Computed values

Sc2Mo2C3 (C2/m) / r²SCAN, from the Fermi surface / ⟨ω$_{p}$⟩ 3.39 eV
Y$_{8}$C$_{6}$I$_{9}$ (C2/m) / r²SCAN+rVV10, from the Fermi surface / ⟨ω$_{p}$⟩ 1.04 eV
YNiC2 (Amm2) / r²SCAN+rVV10, from the Fermi surface / ⟨ω$_{p}$⟩ 3.23 eV
MgTl$_{2}$Cl$_{2}$ (P$\bar{3}$m1) / r²SCAN+rVV10, from the Fermi surface / ⟨ω$_{p}$⟩ 5.06 eV